DFT results

Crystal & Symmetry & Functional & Result \\
\hline
Zr2AgZn6 & P6/mmm, no. 191 & PET-OMAD-S (machine-learned potential) & shear modulus (Hill average) 38.62 GPa; Young's modulus (Hill average) 102.1 GPa; elastic constant C11 170.6 GPa; elastic constant C12 68.41 GPa; elastic constant C13 77.43 GPa; elastic constant C33 99.45 GPa \\
Ti2NbAlC2 & P3m1, no. 156 & MACE-MPA-0 (machine-learned potential) & shear modulus (Hill average) 109.8 GPa; Young's modulus (Hill average) 269.3 GPa; elastic constant C11 355.9 GPa; elastic constant C12 118.1 GPa; elastic constant C13 80.14 GPa; elastic constant C33 243.2 GPa \\
SrSi4O9 & P-6c2, no. 188 & SevenNet-0 (machine-learned potential) & shear modulus (Hill average) 64.77 GPa; Young's modulus (Hill average) 165.9 GPa; elastic constant C11 197.5 GPa; elastic constant C12 66.95 GPa; elastic constant C13 87.54 GPa; elastic constant C33 276.1 GPa \\
ordered Ba0.5Sr0.5C2 & P-1, no. 2 & PET-OMat-S (machine-learned potential) & shear modulus (Hill average) 10.72 GPa; Young's modulus (Hill average) 29.55 GPa; highest zone-centre vibration of the computed cell 1871 cm⁻¹; energy of mixing from BaC2 and SrC2 in the C2/c structure 2.627 meV/atom; Poisson's ratio (Hill average) 0.378; longitudinal speed of sound in a polycrystal 3.954 km/s \\
TiMoPd & P4/nmm, no. 129 & PET-OMAD-S (machine-learned potential) & shear modulus (Hill average) 69.35 GPa; Young's modulus (Hill average) 184.7 GPa; elastic constant C11 264.9 GPa; elastic constant C12 157.2 GPa; elastic constant C13 141.7 GPa; elastic constant C33 241.9 GPa \\
MnPSe & Pmn21, no. 31 & DFT (PBEsol) & shear modulus (Hill average) 137.6 GPa; Young's modulus (Hill average) 321.4 GPa; Poisson's ratio (Hill average) 0.168; longitudinal speed of sound in a polycrystal 7.286 km/s; transverse speed of sound in a polycrystal 4.602 km/s \\
RbKAuSb & P21/m, no. 11 & BEEF-vdW & shear modulus (Hill average) 6.88 GPa; Young's modulus (Hill average) 17.97 GPa; Poisson's ratio (Hill average) 0.305; longitudinal speed of sound in a polycrystal 2.263 km/s; transverse speed of sound in a polycrystal 1.198 km/s \\
CsRb2WO3F3 & R3, no. 146 & PET-OMat-S (machine-learned potential) & shear modulus (Hill average) 13.38 GPa; Young's modulus (Hill average) 34.90 GPa; elastic constant C11 48.08 GPa; elastic constant C12 22.31 GPa; elastic constant C13 20.78 GPa; elastic constant C33 44.02 GPa \\